compound & symmetry & system & functional & result \\
\hline
Se$_{2}$S & P2$_{1}$/c, No. 14 & temperature: 900, bands: hse06, carriers: electrons, doping: 19 & strained cells' levels (r2SCAN, without spin-orbit coupling) & electrons' deformation potential 1.1 eV \\
zinc-blende ScN & F-43m & - & Meep, on r2SCAN with the gap of HSE06 & efficiency of a flat lens's zone at 532 nm 61 % \\
HfPt15In2Sn2 & P4/mmm & - & r2SCAN, with independent particles & film's extinction coefficient k at 193 nm 1.92; film's refractive index n at 193 nm 1.83; thickness for an optical density of 3 at 193 nm 56 nm \\
Pb$_{2}$SnC$_{6}$N$_{3}$H$_{24}$I$_{7}$Br$_{2}$ & P1, No. 1 & - & optB86b-vdW & volume 17.1 Å³/atom \\
Li2ScZrSb8O15N & C2 & - & r2SCAN+rVV10 & volume 15.7 Å³/atom \\
Bi$_{2}$Cu$_{2}$Ba & I4/mmm, No. 139 & - & r2SCAN+rVV10, from the Fermi surface & mean plasma frequency 3.36 eV \\
Pd$_{4}$BiTe$_{7}$ & R3, No. 146 & - & r²SCAN & calculated band gap 0.00 eV \\
Co2Si3Te3 & R-3 & - & r²SCAN & magnetic moment 0.00 μB/atom \\
Cd$_{2}$SiTe$_{4}$ & I-4, No. 82 & start: r²SCAN & G0W0 from r2SCAN & least direct gap by G0W0 from r2SCAN 2.10 eV; excess of the least direct gap over the band gap by G0W0 from r2SCAN 0.00 eV \\
Ti$_{2}$Al$_{2}$SiO$_{9}$ & Cc, No. 9 & temperature: 300 & Boltzmann equation in PET-MAD, on a structure that the potential relaxed and DFT didn't & share of the heat-carrying phonons' scattering that is by four-phonon collisions at 300 K by the Boltzmann equation in a learned potential 3.4 %; free path beyond which half of the heat is carried at 300 K by the Boltzmann equation in a learned potential 21.0 nm; lattice thermal conductivity along a at 300 K by the Boltzmann equation in a learned potential 6.29 W/(m K); lattice thermal conductivity along b at 300 K by the Boltzmann equation in a learned potential 6.33 W/(m K); lattice thermal conductivity along c at 300 K by the Boltzmann equation in a learned potential 5.67 W/(m K) \\
Mg$_{6}$LuKS$_{8}$ & P-3m1, No. 164 & temperature: 300 & r²SCAN & lattice thermal conductivity along c at 300 K by the Boltzmann equation in r2SCAN 2.51 W/(m K) \\
Ca$_{3}$N & R-3c, No. 167 & - & r²SCAN & formation energy -0.64 eV/atom \\
AlGaBe$_{6}$Ag$_{2}$O$_{10}$ & Pm, No. 6 & - & r²SCAN & formation energy -2.47 eV/atom \\
Al$_{2}$OsFe$_{2}$Si$_{3}$ & P-1, No. 2 & - & HSE06 & calculated least direct gap 1.18 eV \\
BiY$_{6}$Ca$_{2}$Se$_{7}$ & Fm-3m, No. 225 & - & r²SCAN & volume 25.3 Å³/atom \\
Ca6HfO8 & Fm-3m & - & r²SCAN & density 4.20 g/cm³; energy above competing phases 12 meV/atom; cohesive energy 6.12 eV/atom \\